DFT results

r²SCAN run on Mo3Al (space group Pm-3n), Cr3Si-type structure, in tension along [110], other stresses relaxed finished: Young's modulus E in the linear elastic regime = 310 GPa
RPBE on r2SCAN geometries run on Ir (space group Fm-3m), dissolved Bi (remark: the same calculation in r2SCAN missed its lab check on differences between solutes) finished: Q_vac (equilibrium, from the most stable site) = 3.16 eV
r²SCAN run on Pd2Al3 (space group P-3m1), free-standing 0.98 nm diameter [2-1-10] nanowire, 20 atoms per repeat, as Al12Pd8, 300 K, current along the wire, by projection on atomic spheres finished: relative contribution of under-coordinated atoms to the ballistic conductance = 79.0 %
rev-vdW-DF2//r2SCAN+rVV10 run on EtSH adsorbed on GaN(0001), with H on three in four of the top Ga atoms, associative (non-dissociative) adsorption at 0.95 nm⁻² (remark: not checked against measurements; the slab has an unscreened polarization field) finished: Ead (negative values indicate attraction to the surface) = -1.27 eV
r2SCAN+rVV10 run on single W adatom on Ru(0001) with Cr in a quarter of its top layer (remark: not checked against measurements; the added element's arrangement is assumed) finished: minimum activation energy for surface diffusion by hopping = 1.216 eV
detailed balance with unit sticking on r2SCAN+rVV10//rev-vdW-DF2 run on CH3CH(CH3)CH3 adsorbed on Al-terminated NiAl(100) (remark: the same calculation in rev-vdW-DF2 missed its lab check on binding energies) finished: log10 of the thermal desorption rate constant k_des in s⁻¹ at 200 °C = 11.4, log10 of the thermal desorption rate constant k_des in s⁻¹ at 300 °C = 11.9, log10 of the thermal desorption rate constant k_des in s⁻¹ at 400 °C = 12.3
LAK on r2SCAN+rVV10 geometries run on Cl-doped HfS2 (P3̅m1), 1.04% Cl_S, 3.1×10²⁰ cm⁻³, layered bulk, neutral dopants in a periodic supercell, undoped r2SCAN+rVV10 lattice parameters, without SOC (remark: not checked against measurements) finished: rigid-band Fermi level above the CBM of the pristine host at the same electron density = 0.072 eV, rigid-band density of states at the Fermi level of the undoped host at the same electron concentration = 7.1e+21 per eV per cm³
optB88-vdW//rev-vdW-DF2 run on Al(C2H5)2* + RuF5* → Al(C2H5)2F* + RuF4* on RuAl(110) (Al/Ru termination) (remark: this method puts whole depositions too far uphill) finished: reaction energy for separately adsorbed reactants and products = -1.65 eV
r2SCAN on HSE06 geometries run on α-Al2O3 (space group R-3c), F on O's site next to N on O's site, charge +1, spin 1/2, about C1 symmetry, nucleus: F with 3 Al at 1.89 to 2.16 Å, part of the defect, 2.66 Å from the atom with the most spin (remark: in a test radical the isotropic part was over 25% off the all-electron value) finished: a_iso(¹⁹F) = -14.9 MHz, anisotropic ¹⁹F hyperfine constant b (A∥ = a + 2b) = 2.61 MHz
HSE06-D3(BJ)//r2SCAN+rVV10 run on clean anatase TiO2(101) surface, reaction Ta(NMe2)5 → Ta(NMe2)4* + NMe2* (dissociative adsorption), 1.16 nm² supercell (remark: not checked against measurements) finished: adsorption energy of the reactant before it reacts (negative values mean binding) = -1.75 eV, reaction energy relative to the separated reactants = -1.92 eV, product energy referenced to the separated reactants, at the energetically preferred site found = -2.98 eV
HSE06-D3(BJ)//r2SCAN+rVV10 run on Si(100)-(2×1) surface with every surface dimer terminated by one Cl per atom, etch step (*Ge)SiCl3 + *Si-Cl → *Ge-*Si + SiCl4(g), where the two that stay were already bonded before the step (SiCl4 leaving, with a neighbour's Cl; once the site has reacted with 2 Cl2; Ge in place of two of the site's Si neighbours), 1.18 nm² supercell (remark: r2SCAN+rVV10 missed its lab check on desorption; a better way to the gas may need less; includes the strain of a crowded layer) finished: reaction energy of the product desorption step = 0.15 eV
GGA-PBEsol run on zincblende zinc(II) sulfide, Ru_i migration, path: the lowest for long-range travel, charge 0 (remark: not checked against measurements) finished: E_mig = 0.62 eV, migration volume (positive if pressure raises the barrier) = 8.4 Å3, strain derivative of the migration barrier for biaxial strain in the (001) plane (tensile positive), minimum over orientations = -42 meV/%, strain derivative of the migration barrier for biaxial strain in the (001) plane (tensile positive), maximum over orientations = -14 meV/%, smallest signed change in migration barrier per unit tensile strain over all orientations, uniaxial stress along [110] = -42 meV/%, maximum strain derivative of the migration barrier over orientations, uniaxial stress along [110] (tensile strain positive) = 0 meV/%
r2SCAN+rVV10 with HSE06 band edges run on ordered Mg0.5Zn0.5Se (space group P-4m2, no. 115), Si interstitial defect, atomically ordered alloy, growth limit most favourable to defect formation, silicon chemical potential of 0 eV measured from the element (remark: a lower state may be missing; not checked against measurements) finished: formation energy in the +2 charge state with the Fermi level at the valence band maximum = 0.59 eV, formation energy in the +1 charge state with the Fermi level at the valence band maximum = 2.01 eV, formation energy in the 0 charge state with the Fermi level at the valence band maximum = 3.59 eV, formation energy in the -1 charge state with the Fermi level at the valence band maximum = 6.43 eV, formation energy in the -2 charge state with the Fermi level at the valence band maximum = 9.23 eV, defect formation enthalpy with the Fermi energy at midgap = 3.48 eV
r²SCAN run on interfacial Ru in the Rh(111)/N-TaN(0001) coincidence interface (N-terminated TaN, WC structure type), area per solute 1.00 nm², supercell with 16:13 surface cells, rotation angle 13.9°, in-plane strains in TaN of 1.5% and 1.5% (remark: not checked against measurements; an idealized interface, with no sites tried inside the TaN) finished: impurity segregation energy from substitutional solution in bulk rhodium, energetically most favourable site (negative if bound) = -0.11 eV
r²SCAN run on amorphous oxide of In and Ga in the atomic ratio 1:2, Ga atom (bonded to 5 O; 3.80 Å from the defect) at an O vacancy (charge +2; the missing O was bonded to 3 Ga; nearest metals Ga at 1.9 Å, Ga at 2.2 Å, Ga at 2.6 Å, In at 2.8 Å and Ga at 3.1 Å) (remark: not checked against measurements; a learned potential made the glass; includes a lasting rearrangement of the glass; without the cell's charged background, about 0.2 eV higher per unit of positive charge; with the core hole its sign may differ) finished: initial-state Ga 1s core-level shift (CLS) from the mean Ga binding energy in the defect-free film = -0.16 eV, initial-state Ga 1s core-level shift (CLS) from the same atom's binding energy in the pristine structure = -0.13 eV
r2SCAN with HSE06 band edges run on ordered Ga0.125Al0.875N (space group Cm, no. 8), Pt interstitial defect, alloy with ordered site occupancies (remark: a lower state may be missing; spin-orbit coupling matters here, and is left out; less sure for a partly filled d or f shell; an unsure finite-size correction; the host's gap may be too narrow) finished: trap level Et − Ev (+4/+3) = 0.62 eV, trap depth Ec − Et (+4/+3) = 4.61 eV